Simulation summary

* splitting of chemisorbed NbCl<sub>3</sub> into adsorbed NbCl<sub>2</sub> and a chlorine adatom on Si-terminated NbSi<sub>2</sub>(10-12): r2SCAN+rVV10//rev-vdW-DF2 (remark: the same calculation in rev-vdW-DF2 missed its lab check; the surface itself rearranges) reaction barrier measured from the adsorbed reactant 0.52 eV
* homogeneous gas-phase protolytic reaction between ZrCl<sub>4</sub> and HCOOH producing Zr(HCOO)Cl<sub>3</sub> and HCl: r2SCAN-D4//ωB97X-D3(BJ) (remark: the same calculation in ωB97M-V missed its lab check on transition metals' reaction enthalpies) ΔH<sub>r</sub>(T = 298 K) 1.2 kJ mol⁻¹
* AlH<sub>3</sub> on the (0001) surface of cobalt: r2SCAN+rVV10//rev-vdW-DF2 (remark: the same calculation in rev-vdW-DF2 missed its lab check on binding energies; some starts fell apart, so it may be short-lived) Gibbs free energy change on adsorption (harmonic) at 200 °C and 10 Pa -1.38 eV, Gibbs free energy change on adsorption (harmonic) at 300 °C and 10 Pa -1.13 eV, Gibbs free energy change on adsorption (harmonic) at 400 °C and 10 Pa -0.89 eV
* the reaction IrF6* + AlCl3* → IrF5* + AlCl3F* on Al/Ir-terminated IrAl(110): harmonic transition-state theory on rev-vdW-DF2 (remark: this method missed its lab check on barriers; only an estimate, as no saddle converged) log10 of the reverse rate coefficient in s⁻¹ per surface site at 300 °C, for unit coverages of the reacting species -13.6
* metal–insulator–metal stack of a-Ta<sub>2</sub>O<sub>5</sub> between TiN(001) electrodes, with 5.2 more O atoms per nm², at interface 1: PBEsol (remark: one small model of the interface; the same calculation in HSE06 failed its lab check on electron barriers) energy separation of the Fermi level above the oxide valence band maximum 2.30 eV
* O substituting for N at the 180° domain wall on (21-30) in wurtzite AlN, IDB* wall with kinks 2½ cells apart that move as it steps, under -2% biaxial strain transverse to the polar axis, one defect of charge +1 per 81 Å² of wall: r2SCAN+rVV10 (remark: not checked against measurements; uncorrected for its images' field, which can attract the wall) defect–domain-wall binding energy (positive = attractive) 0.162 eV, unsigned energy difference of the defect between the two domains 0.000 eV
* α-quartz SiO<sub>2</sub> in No. 154, S<sub>O</sub> center, M<sub>tot</sub> = 1 μ_B at q = +1, M<sub>tot</sub> = 0 μ_B at q = 0: HISS (remark: such values missed their lab check) emission linewidth at 0 K for electron capture by the +1 charge state 0.67 eV, spectral width of the emission at T = 0 K (h⁺ capture, initial q = 0) 0.65 eV
* CNH<sub>2</sub>* → CNH* + H* on the N-terminated ε-TaN(10-11) surface: rev-vdW-DF2 (remark: this method missed its lab check) reaction barrier measured from the adsorbed reactant 1.08 eV
* amorphous In2O3, O atom (bonded to 4 In; 2.72 Å from the defect) at an O vacancy (charge +2; the missing O was bonded to 4 In; nearest metals In at 2.3 Å, In at 2.5 Å, In at 2.5 Å, In at 2.6 Å and In at 3.1 Å): HSE06 on r2SCAN geometries (remark: such values missed their lab check; a learned potential made the glass) C_Q (e²qQ/h) of ¹⁷O 2.70 MHz
* diamond cubic Si, nearest-neighbor C<sub>i</sub>–H<sub>i</sub> pair, charge 0, spin 1/2, about C1 symmetry, nucleus: Si with 4 Si at 2.33 to 2.36 Å, 3.69 Å from the atom with the most spin: r2SCAN on HSE06 geometries (remark: the isotropic part lacks core polarization) ²⁹Si Fermi contact term -26.1 MHz, ²⁹Si anisotropic hyperfine parameter b (with A∥ = a + 2b) -3.15 MHz
* monoclinic HfO<sub>2</sub>(-111) hydroxylated to 2.3 bridged and 2.3 terminal OH groups/nm², Cl atom (bonded to Si, and to Hf of the surface; Cl-Si 2.26 Å, Cl-surface Hf 2.70 Å) of intact adsorbed SiCl4, coverage 0.76 × 10¹⁴ cm⁻²: r2SCAN ΔSCF on r2SCAN+rVV10 geometries (remark: not checked against measurements; at best metastable, as a reacted form is lower) Cl 2p3/2 CLS vs. Si-bonded Cl in gas-phase SiCl<sub>4</sub> -2.56 eV, initial-state contribution to the chlorine 2p3/2 chemical shift from chlorine bonded to silicon in SiCl<sub>4</sub> vapour -1.04 eV, electronic relaxation part of the chlorine 2p3/2 XPS shift, referenced to Cl attached to Si in SiCl<sub>4</sub> vapour -1.52 eV
* product-side complex on the gas-phase pathway from HfI<sub>4</sub> + SiCl(OSiH<sub>3</sub>)<sub>3</sub> to HfClI<sub>3</sub> + SiI(OSiH<sub>3</sub>)<sub>3</sub>, singlet; second reactant: a molecular model of a chloride; surface modeled: silica: ωB97M-V//ωB97X-D3(BJ) (remark: not checked against measurements) enthalpy change from the free reactants at 298 K -36.1 kJ mol⁻¹
* a-InGaZnO<sub>4</sub> (low density, 5.53 g/cc), hydroxyl's O at an O vacancy holding two H (charge +2): LAK ΔSCF on r2SCAN geometries (remark: a learned potential made the glass; without the cell's charged background, about 0.2 eV higher per unit of positive charge; some sites include a lasting rearrangement of the glass) O 1s XPS binding-energy shift from the element's mean in the defect-free film (8-site average) 1.90 eV, minimum ΔE<sub>B</sub>(O 1s) over 8 sites, referenced to the mean for O in the defect-free film 1.21 eV, O 1s core-level binding energy shift relative to the O average in the defect-free film (maximum over 8 sites) 2.49 eV
* RuSi (ruthenium silicide) in No. 221, (100) surface plane, outer planes as cut: Si/Ru/Si/Ru at depths of 0.0/1.5/2.9/4.4 Å: rev-vdW-DF2 (remark: not checked against measurements) work function 5.5 eV
* 4H-SiC, nearest-neighbor C<sub>Si</sub>–H<sub>i</sub> pair, 4H polytype, charge 0, spin 1/2, on the hexagonal site of Si, about Cs symmetry, nucleus: C with 3 C at 1.57 Å and 1 H at 1.65 Å, part of the defect and with the most spin: DD-PBE0 on HSE06 geometries ¹³C Fermi contact term a 89.3 MHz, anisotropic ¹³C HFC A<sub>aniso</sub> (A∥ = A<sub>iso</sub> + 2A_aniso) 59.1 MHz, net unpaired spin inside the atomic Voronoi polyhedron 0.499 electrons
* dissociation of Ni(cyclo[CCHCHCHCH])* into Ni* and cyclo[CCHCHCHCH]* on the Si-terminated NiSi<sub>2</sub>(111) surface: RPBE//rev-vdW-DF2 (remark: this method puts whole depositions too far uphill) reaction energy for separately adsorbed reactants and products 0.32 eV